Formula; Space group; System; Functional; Remark; Result
In3SbSeS; Cmcm; -; HSE; -; density of states within about 0.4 eV of the Fermi level 0.269 states/eV per atom
NiPt2Au9; C2/m; +3% biaxial strain in the (001) plane; GGA-PBEsol; -; "density of states within about 0.4 eV of the Fermi level 0.576 states/eV per atom; energy relative to the unstrained cell 16.72 meV/atom; mean in-plane stress, positive in tension 5.129 GPa"
Y3Au3Ag3Al2Ga; Imm2; -; HSE; -; density of states within about 0.4 eV of the Fermi level 0.308 states/eV per atom
SrCaHg4; Cm; -; optB88-vdW; -; density of states within about 0.4 eV of the Fermi level 0.563 states/eV per atom
AgCuSb; P4/nmm; -; HSE; -; density of states within about 0.4 eV of the Fermi level 0.255 states/eV per atom
NbPtSi; Pnma; -; r²SCAN; -; "density of states within about 0.4 eV of the Fermi level 0.527 states/eV per atom; shear modulus (Hill average) 92.20 GPa; Young's modulus (Hill average) 244.2 GPa; Poisson's ratio (Hill average) 0.324; longitudinal speed of sound in a polycrystal 5.547 km/s; transverse speed of sound in a polycrystal 2.830 km/s"
Y3Lu3Al2O2; Fmmm; -; HSE; -; "density of states within about 0.4 eV of the Fermi level 0.520 states/eV per atom; highest zone-centre vibration of the computed cell 417.3 cm⁻¹"
Sn2Si4GeC; Cmm2; -; GGA-PBEsol; -; "density of states within about 0.4 eV of the Fermi level 0.172 states/eV per atom; shear modulus (Hill average) 43.78 GPa; Young's modulus (Hill average) 111.9 GPa; highest zone-centre vibration of the computed cell 563.9 cm⁻¹; energy of mixing from Sn2Si5C and Sn2Ge5C in the Cmm2 structure -10.02 meV/atom; Poisson's ratio (Hill average) 0.278"
In3Te2S2; C2/m; -; HSE; -; density of states within about 0.4 eV of the Fermi level 0.201 states/eV per atom
AgSO4; P-1; +3% biaxial strain in the (010) plane, other dimensions held; r²SCAN; -; "density of states within about 0.4 eV of the Fermi level 0.314 states/eV per atom; energy relative to the unstrained cell 4.510 meV/atom; mean in-plane stress, positive in tension 1.622 GPa"
AlVCl6; R-3; -; PBEsol+SOC; -; "density of states within about 0.4 eV of the Fermi level 0.456 states/eV per atom; largest spin moment on one atom 1.885 μB; largest orbital moment on one atom, in size 0.048 μB"
VCrRu2; P4/mmm; -; PBEsol+SOC; -; "density of states within about 0.4 eV of the Fermi level 1.229 states/eV per atom; largest spin moment on one atom 2.086 μB; largest orbital moment on one atom, in size 0.011 μB"
L12 Cu3Al; Pm-3m; -; r2SCAN+SOC; -; density of states within about 0.4 eV of the Fermi level 0.291 states/eV per atom
MgSc4Zr; P4/mmm; -; HSE; -; density of states within about 0.4 eV of the Fermi level 1.061 states/eV per atom
Ni3PdIn8; Pm-3m; -; SCAN+rVV10; doubtful; density of states within about 0.4 eV of the Fermi level 0.375 states/eV per atom
Ti2VCu; P42/mmc; -; WC; -; density of states within about 0.4 eV of the Fermi level 1.089 states/eV per atom